Computed values

## KP3O8 in P-3
r2SCAN meta-GGA results
enthalpy of formation: -2.25 eV per atom

## calcium monophosphide in P-62m
DFT (PBE) results
enthalpy of formation: -1.12 eV per atom

## Cu2InGaSe4 (copper indium gallium selenide) in I-4
r2SCAN+rVV10 results
enthalpy of formation: -0.55 eV per atom

## CsRbTc2I6 (cesium rubidium technetium iodide) in Fm-3m
r2SCAN meta-GGA results
enthalpy of formation: -0.65 eV per atom

## Sc4P3 (scandium phosphide) in R-3m
r2SCAN+rVV10 results
enthalpy of formation: -1.44 eV per atom

## K2P3 (potassium phosphide) in Fddd
LAK results
enthalpy of formation: -0.59 eV per atom

## iron(II) tantalate in Immm
DFT (PBE) results
enthalpy of formation: -2.37 eV per atom

## tin(IV) selenite in Pa-3
r2SCAN meta-GGA results
enthalpy of formation: -1.14 eV per atom

## La2CoO3F3 in C2/c
r2SCAN meta-GGA results
enthalpy of formation: -3.28 eV per atom

## LuAlF6 (lutetium aluminum fluoride) in C222_1
r2SCAN meta-GGA results
enthalpy of formation: -4.07 eV per atom

## Rb2PdI5Br in Fmm2
r2SCAN+rVV10 results
enthalpy of formation: -0.91 eV per atom

## potassium tetrafluoropalladate(II) in P4/mmm
r2SCAN+rVV10 results
enthalpy of formation: -2.40 eV per atom

## BaCdGe (barium cadmium germanide) in P6_3/mmc
DFT (PBE) results
enthalpy of formation: -0.49 eV per atom

## cuprous ferrite in Pna2_1
r2SCAN+rVV10 results
enthalpy of formation: -1.17 eV per atom
experimental value: CuFeO2 (R-3m): formation enthalpy = -127.3 kcal/mol, or -1.38 eV/atom (single crystal, 298 K)

## MoSi2-type OsAl2
r2SCAN meta-GGA results
enthalpy of formation: -0.63 eV per atom

## 1T-Nb2CS2 in P-3m1
optB86b-vdW results
enthalpy of formation: -0.99 eV per atom

## manganese(II) oxide in Pmn2_1
r2SCAN meta-GGA results
enthalpy of formation: -1.86 eV per atom
experimental value: MnO (Fm-3m): formation enthalpy = -97 kcal/mol, or -2.1 eV/atom

## Y2Te2S in R-3m
r2SCAN+rVV10 results
enthalpy of formation: -1.79 eV per atom

## Er-Pt-Au compound ErPt2Au in P4/mmm
r2SCAN meta-GGA results
enthalpy of formation: -1.03 eV per atom

## kappa-Fe3AlC in Pm-3m
DFT (PBE) results
enthalpy of formation: -0.17 eV per atom

## LaIr4B4 in P42/n, no spin
DFT (PBE) results
enthalpy of formation: -0.57 eV per atom

## NiRh3AlSi3 (nickel rhodium aluminum silicide) in R3
r2SCAN meta-GGA results
enthalpy of formation: -0.82 eV per atom

## RbZnBr3 (rubidium zinc bromide) in Pm-3m
r2SCAN meta-GGA results
enthalpy of formation: -1.36 eV per atom

## yttrium fluoroselenide in Pnma
r2SCAN meta-GGA results
enthalpy of formation: -3.22 eV per atom

## Gd-Mg-Au compound GdMgAu in P-62m
r2SCAN+rVV10 results
enthalpy of formation: -0.67 eV per atom

## BaZn2BiP (barium zinc bismuth phosphide) in Pnma
r2SCAN meta-GGA results
enthalpy of formation: -0.66 eV per atom

## KBiFeOsO6 in R3
r2SCAN meta-GGA results
enthalpy of formation: -1.43 eV per atom

## Na4Mn3O8 (sodium manganese oxide) in F222
r2SCAN+U results
enthalpy of formation: -1.82 eV per atom

## KNaThF6 (potassium sodium thorium fluoride) in P-3
r2SCAN+rVV10 results
enthalpy of formation: -3.90 eV per atom

## Ba3Y4O9 (barium yttrium oxide) in R3
r2SCAN meta-GGA results
enthalpy of formation: -3.47 eV per atom

## Na5Li2Mo3O10 (sodium lithium molybdenum oxide) in C2/m
r2SCAN meta-GGA results
enthalpy of formation: -2.04 eV per atom

## YCu2O4 (yttrium copper oxide) in C2/c
DFT (PBE) results
enthalpy of formation: -1.66 eV per atom